## Bi2 Te1 [P-3m1, trigonal]
SOGGA results
calculated gap between filled and empty levels: 0.000 eV